{"compound": "cubic CsYbBr3", "space_group": "Pm-3m", "method": "WC", "volume [Å3/atom]": 36.4}